Calculated properties

According to PBEsol+D3, SnPb3O8 (Pm) (remark: doubtful: it includes the strain energy of another functional's geometry) has an alloy formation enthalpy from the Pnma parent compounds PbO$_2$ and SnO$_2$ of 8.853 meV per atom.
According to HSE06, the (10$\bar{1}$0) facet of Bi1 In1 O2 (P6$_3$/mmc) (t$_{film}$ = 11.6 Å) (remark: doubtful: the k-mesh, or the interpolation on it, may be too coarse) has a work function φ of 3.76 eV.
According to PBEsol+SOC, the (100) surface of Au2Zn2In (P4/mbm) (7.8 Å film) has a calculated electronic band gap of 0.00 eV.
At the HSE06 level, Br6 In2 Pb1 (R3) shows a calculated largest eigenvalue gap in the neighborhood of the Fermi level of 2.785 eV and a calculated HOMO-LUMO gap of 2.785 eV.
According to PBEsol, a thin (11$\bar{2}$0)-oriented layer of GdB$_2$ (gadolinium diboride) (ca. 8 Å thick, outermost gadolinium exchanged for scandium) has a density of states N(E) averaged over approximately E$_F$ ± 0.2 eV of 0.442 states/eV per atom, a spin polarization P close to the Fermi level of -26.20 % and a highest spin magnetic moment among all atomic sites of 6.992 μB.
According to r²SCAN, Bi3 O7 Si1 (C222$_1$) has a formation energy from the elements of -1.57 eV per atom.
According to GFN1-xTB (tight binding), C3 Ti2 V1 (I4/mmm) has an elastic constant C$_{44}$ of 114.1 GPa and a polycrystalline Poisson's ratio ν (Hill average) of 0.292.
According to PBEsol, Al7 Co1 (P2/m) has a density of states N(E) averaged over approximately E$_F$ ± 0.4 eV of 0.468 states/eV per atom.
According to HSE06, a Ba-for-K substitution in Fe2 K2 O5 Rb4 (Cm) (sublattice concentration 1/4) (remark: doubtful) has a total magnetic moment per cell of 0.257 μB and a highest spin magnetic moment among all atomic sites of 3.547 μB.
According to r²SCAN, CdZn5S2Se4 (P3m1) has a unit cell dimension a of 3.995 Å and a cell length c of 19.63 Å.
At the r²SCAN level, the (1 1 0) facet of Ca3 Ga4 Si2 (C2/m) (t$_{film}$ = 7.8 Å) shows a specific surface energy of 1.12 J/m2.
At the HSE06 level, S3 Sr4 (R$\bar{3}$m) shows a density of states N(E) averaged over approximately E$_F$ ± 0.2 eV of 0.160 states/eV per atom.